DFT results

crystal, space group, case, theory, remark, 1/(e·abs(mean RH)) at 295 K [×10²² cm⁻³], 295 K Hall mobility per nm of MFP [cm² V⁻¹ s⁻¹]
LaAl4, #139, after r2SCAN structural relaxation, PBEsol + Boltzmann transport with a constant mean free path, the same calculation in r2SCAN missed its lab check, 2.40, 2.00